DD-RSH-CAM run on Mg2 S2 Se1 Te1 Zn2 (space group Pm), superlattice with a 2 + 2 repeat finished: calculated E_gap = 2.6 eV
HSE06 run on NaCuMnTeSe (space group P3m1), 1 + 1 superlattice finished: calculated E_gap = 0.8 eV